## hydroxylated α-cristobalite SiO2(101) (single silanols, 4.9 OH/nm²), reaction O-H* + AsCl3 → O-AsCl2* + HCl (first ligand exchange), 1.63 nm² cell
HSE06-D3(BJ)//r²SCAN+rVV10 results
remark: not checked against measurements
ΔE_ads of the pre-reaction complex (negative when bound): -0.64 eV
reaction energy from separated reactants to separated products: 0.05 eV
energy of reaction ΔEr at the most favourable site studied (reactants and products both separated): -0.09 eV
net energy change for adsorption plus surface reaction, starting from separated reactants and excluding product desorption: -0.26 eV
energy change on desorption of the product molecule (adsorbed → gas): 0.31 eV